## loss of one O atom from adsorbed HCO to the Ir(111) surface, leaving CH* and O*
harmonic transition-state theory on optB88-vdW//rev-vdW-DF2 results
remark: the same calculation in rev-vdW-DF2 missed its lab check on barriers
log10 of the forward rate constant in s⁻¹ (200 °C): -2.4
log10 of the forward rate constant in s⁻¹ (300 °C): 0.2
log10 of the forward rate constant in s⁻¹ (400 °C): 2.1
log10 of the backward rate constant in s⁻¹ (300 °C, per site at unit coverages): -1.6

## the reaction cyclo[CH(SiI)CHCHCHCH]* → (Cp)* + SiI* on Si-terminated TiSi(210) (axes b < c < a)
harmonic transition-state theory on RPBE//rev-vdW-DF2 results
remark: the saddle has no imaginary mode on a rigid slab; the saddle is mainly another motion than the bond's breaking
log10 of the forward rate constant in s⁻¹ (200 °C): 5.7
log10 of the forward rate constant in s⁻¹ (300 °C): 6.8
log10 of the forward rate constant in s⁻¹ (400 °C): 7.5
log10 of the backward rate constant in s⁻¹ (300 °C, per site at unit coverages): 5.4

## reaction RhCp(CO)* → Rh(CO)* + (Cp)* on Rh(211)
harmonic transition-state theory on r2SCAN+rVV10//rev-vdW-DF2 results
remark: the same calculation in rev-vdW-DF2 missed its lab check on barriers; the saddle has no imaginary mode on a rigid slab; the slab's lower magnetic state isn't used
log10 of the forward rate constant in s⁻¹ (200 °C): 9.2
log10 of the forward rate constant in s⁻¹ (300 °C): 9.9
log10 of the forward rate constant in s⁻¹ (400 °C): 10.3
log10 of the backward rate constant in s⁻¹ (300 °C, per site at unit coverages): 9.9

## SiClI(a) → SiCl(a) + I(a) on the Si-terminated (112) face of the tetragonal polymorph of MoSi2
harmonic transition-state theory on r2SCAN+rVV10//rev-vdW-DF2 results
remark: the same calculation in rev-vdW-DF2 missed its lab check on barriers
log10 of the forward rate constant in s⁻¹ (200 °C): 11.2
log10 of the forward rate constant in s⁻¹ (300 °C): 11.4
log10 of the forward rate constant in s⁻¹ (400 °C): 11.5

## loss of one F atom from adsorbed AlH2F to the Ru(0001) surface, leaving AlH2* and F*
harmonic transition-state theory on optB88-vdW//rev-vdW-DF2 results
remark: the same calculation in rev-vdW-DF2 missed its lab check on barriers
log10 of the forward rate constant in s⁻¹ (200 °C): -7.0
log10 of the forward rate constant in s⁻¹ (300 °C): -3.5
log10 of the forward rate constant in s⁻¹ (400 °C): -1.0
log10 of the backward rate constant in s⁻¹ (300 °C, per site at unit coverages): 11.9
log10 of the reaction probability per collision from the gas (300 °C): 0.0

## reaction Al(iPr-amd)(C2H5)* → Al(iPr-amd)* + C2H5* on Al-terminated θ-CuAl2(001), iPr-amd: N,N'-diisopropylacetamidinate
harmonic transition-state theory on r2SCAN+rVV10//rev-vdW-DF2 results
remark: the same calculation in rev-vdW-DF2 missed its lab check on barriers; the saddle has no imaginary mode on a rigid slab
log10 of the forward rate constant in s⁻¹ (200 °C): 6.2
log10 of the forward rate constant in s⁻¹ (300 °C): 7.2
log10 of the forward rate constant in s⁻¹ (400 °C): 7.9
log10 of the backward rate constant in s⁻¹ (300 °C, per site at unit coverages): 7.9

## TiSi2(131) surface step SiClF2(ad) → SiF2(ad) + Cl(ad) (Strukturbericht C54, Si/Ti-terminated, cell edges a < b < c)
harmonic transition-state theory on optB88-vdW//rev-vdW-DF2 results
remark: the same calculation in rev-vdW-DF2 missed its lab check on barriers
log10 of the forward rate constant in s⁻¹ (200 °C): 12.3
log10 of the forward rate constant in s⁻¹ (300 °C): 12.3
log10 of the forward rate constant in s⁻¹ (400 °C): 12.3
log10 of the backward rate constant in s⁻¹ (300 °C, per site at unit coverages): 6.8

## CN_ads → C_ads + N_ads on Mo(110) (O precoverage = 10.7 nm⁻²), 1.12 nm² cell
harmonic transition-state theory on r2SCAN+rVV10//rev-vdW-DF2 results
remark: the same calculation in rev-vdW-DF2 missed its lab check on clean surfaces' barriers; the layer has a lower arrangement that the search missed; the barrier may be far too high, as the path may not begin at the reactant's lowest pose; the surface itself rearranges; the layer rearranges into a higher form than its reference, and a lower one may exist
log10 of the forward rate constant in s⁻¹ (200 °C): -3.6
log10 of the forward rate constant in s⁻¹ (300 °C): -0.7
log10 of the forward rate constant in s⁻¹ (400 °C): 1.3